Simulation summary

| crystal | space group | case | functional | result |
|---|---|---|---|---|
| tetragonal Cu$_{3}$Au$_{4}$ | I4/mmm | neutral Cu vacancy (13-fold site), 35 atoms/cell | r2SCAN+SOC | DOS within ~0.4 eV of E$_{F}$ 0.299 states/eV per atom |
| tetragonal Pd$_{6}$MnSc | P4/mmm | Cu atom occupying a Mn lattice site, on 1 of 4 sublattice sites | DFT (PBEsol) | DOS within ~0.4 eV of E$_{F}$ 0.854 states/eV per atom; spin polarization ratio near the Fermi energy 2.44 %; cell spin magnetic moment 12.48 μB; maximum spin magnetic moment on a single atom 3.849 μB |